DFT (PBE) gives Ga16Mn6Os7 in Fm-3m a largest spin moment on one atom of 3.060 μB.

DFT (PBEsol) gives A15 AuTa3 a density of states within about 0.2 eV of the Fermi level of 1.458 states/eV per atom.

DFT (PBE) gives AuGe2InLi4 in R-3m (lattice parameters set to Li4AuInSn2 values) a computed band gap of 0.00 eV.

When LaNi5 (P6/mmm) is measured, the formation enthalpy is -159.1 kJ/mol (298 K, HCl solution calorimetry). revTPSS gives CaCu5-type LaNi5 (remark: doubtful: it includes the strain energy of another functional's geometry) a formation energy of -0.23 eV/atom.

HSE06@PBE predicts that CdMgSSe in P3m1 (biaxially strained by -0.75% in the (0001) plane) has a computed band gap of 2.53 eV.

DFT-LDA predicts that AlHfZn2 in P4/mmm has a density of states within about 0.2 eV of the Fermi level of 0.296 states/eV per atom and a mean Fermi velocity of 6.812 10⁵ m/s.

DFT (PBE) gives 4H-SZn an energy relative to the P3m1 structure of 0.95 meV/atom.

PET-OMAD-S (machine-learned potential) gives GeSiW in I4mm (remark: without LO-TO splitting) a highest zone-center phonon frequency of 355 cm-1.

Experimentally, unstrained GaLiO2 (Pna21) has a band gap of 5.2 eV. DFT (PBE) gives β-GaLiO2 (biaxially strained by -1% in the (010) plane) a computed band gap of 3.21 eV.

Measurements on SiC (F-43m) find a smallest direct gap of 6.0 eV (cubic, 300 K). GLLB-SC gives 3C-SiC in F-43m a computed smallest direct gap of 5.608 eV.

HSE06@PBE predicts that GaO6Sr2Ta in Fm-3m (biaxially strained by +3% in the (110) plane) has a computed band gap of 5.56 eV.

EAM (force field) predicts that Co2Ni3Pd in P3m1 (biaxially strained by -1.5% in the (0001) plane) has an energy relative to the unstrained cell of 5.872 meV/atom and a mean in-plane stress, positive in tension of -5.564 GPa.

DFT-LDA gives HfPtSe4 in C2/m (+3.6% biaxial strain in the (100) plane) a density of states within about 0.2 eV of the Fermi level of 0.181 states/eV per atom.

PET-OMAD-S+D3(BJ) (machine-learned potential) gives F2HfI2 in Cmmm (external pressure of 0.5 GPa) a volume of 28.8 Å³/atom.

DFT (PBE) predicts that hexagonal MoP (+1.6% uniaxial deformation along [0001]) has a density of states within about 0.2 eV of the Fermi level of 0.397 states/eV per atom, a mean Fermi velocity of 6.125 10⁵ m/s, an energy relative to the unstrained cell of 4.404 meV/atom and a uniaxial stress, positive in tension of 5.986 GPa.

rev-vdW-DF2 gives FeSe2Zn in P-4m2 (+2% uniaxial deformation along [001]) a largest spin moment on one atom of 2.833 μB, an energy relative to the unstrained cell of 0.527 meV/atom and a uniaxial stress, positive in tension of 0.415 GPa.